Simulation summary

non-crystalline Ga2O3, O atom (bonded to 3 Ga at 1.78 to 2.01 Å), defect-free, melt-quenched sample 5 by r2SCAN (remark: such values missed their lab check; a learned potential made the glass) => quadrupole coupling C_Q of ¹⁷O -4.82 MHz, field-gradient asymmetry η 0.83